{"formula": "Cd4SnSe5", "sg": "I4/mmm", "case": "(110) surface, 11.4 Å film", "xc": "DFT (r2SCAN)", "surface energy γ [J/m2]": 0.27}
{"formula": "LaHfAu2Ga2", "sg": "P-6m2", "case": "(11-20) surface, 8.9 Å film", "xc": "HSE12s", "remark": "doubtful: it includes the strain energy of another functional's geometry", "surface energy γ [J/m2]": 1.47}
{"formula": "Ta11Nb (010)", "sg": "Cmmm", "case": "t_film = 7.0 Å", "xc": "optPBE-vdW", "remark": "doubtful: it includes the strain energy of another functional's geometry", "surface energy γ [J/m2]": 2.47}
{"formula": "Cu2SnS3 (100)", "sg": "Cmc21", "case": "t_film = 5.7 Å", "xc": "DFT (PBEsol)", "surface energy γ [J/m2]": 0.32}
{"formula": "PdNi4", "sg": "C2/m", "case": "(100) surface, 3.6 Å film", "xc": "PET-OMat-S (machine-learned potential)", "surface energy γ [J/m2]": 1.98}
{"formula": "UOSe", "sg": "P4/nmm", "case": "(100) surface, 3.8 Å film", "xc": "DFT (PBEsol)", "surface energy γ [J/m2]": 0.61}
{"formula": "Cs2RbI3 (100)", "sg": "Immm", "case": "t_film = 8.0 Å", "xc": "HSE12s", "remark": "doubtful: it includes the strain energy of another functional's geometry", "surface energy γ [J/m2]": 0.16}
{"formula": "BaRuZnP", "sg": "P4/nmm", "case": "(100) surface, 5.9 Å film", "xc": "DFT (r2SCAN)", "surface energy γ [J/m2]": 0.93}
{"formula": "La2PtAs (001)", "sg": "Cmcm", "case": "t_film = 8.7 Å", "xc": "DFT (r2SCAN)", "surface energy γ [J/m2]": 1.13}
{"formula": "TiMoN2 (10-10)", "sg": "P-3m1", "case": "t_film = 4.9 Å", "xc": "DFT (r2SCAN)", "surface energy γ [J/m2]": 1.95}
{"formula": "Mg3Y3Zn2Al (10-10)", "sg": "P-62m", "case": "t_film = 13.1 Å", "xc": "DFT-LDA", "remark": "doubtful: it includes the strain energy of another functional's geometry", "surface energy γ [J/m2]": 1.36}
{"formula": "BaIr (11-20)", "sg": "P63/mmc", "case": "t_film = 5.3 Å", "xc": "WC", "remark": "doubtful: it includes the strain energy of another functional's geometry", "surface energy γ [J/m2]": 0.63}
{"formula": "Pd5Zn (10-10)", "sg": "P-62m", "case": "t_film = 16.3 Å", "xc": "DFT-LDA", "remark": "doubtful: it includes the strain energy of another functional's geometry", "surface energy γ [J/m2]": 2.32}
{"formula": "RbKMgH4 (100)", "sg": "I4mm", "case": "t_film = 6.1 Å", "xc": "PET-MAD-S 1.6 (machine-learned potential)", "surface energy γ [J/m2]": 0.43}
{"formula": "Y6Bi5Te", "sg": "C2/m", "case": "(010) surface, 6.6 Å film", "xc": "hybrid DFT (HSE06)", "remark": "doubtful: it includes the strain energy of another functional's geometry", "surface energy γ [J/m2]": 1.11}
{"formula": "CaMgBi (100)", "sg": "I4/mmm", "case": "t_film = 9.0 Å", "xc": "PET-OMat-S (machine-learned potential)", "surface energy γ [J/m2]": 0.62}